{"compound": "TbRu2B2", "space_group": "I4/mmm, no. 139", "system": "fixed TbFe2B2 cell", "method": "MACE-MPA-0 (machine-learned potential)", "lowest ω_opt(Γ) (< 0 if imaginary) [cm-1]": 127.7}
{"compound": "AgCuGa2O4", "space_group": "P-6m2, no. 187", "system": "-3.6% (0001) biaxial strain", "method": "DFT (LDA)", "energy difference ΔE with respect to the unstrained lattice [meV/atom]": 31.54, "average in-plane stress (tensile positive) [GPa]": -13.65}
{"compound": "Zr2Al3Ge", "space_group": "Pmm2, no. 25", "method": "HSE12s", "calculated energy gap [eV]": 0.0}
{"compound": "Sc2TeS", "space_group": "P63/mmc", "method": "DFT-PBEsol", "lowest ω_opt(Γ) (< 0 if imaginary) [cm-1]": 84.31, "basal-plane resistivity due to electron-phonon scattering at room temperature [uOhm cm]": 23.65, "e-ph resistivity at room temperature (I ∥ c) [uOhm cm]": 46.52, "total EPC strength λ": 0.124, "conduction-electron mean free path at room temperature [nm]": 16.94}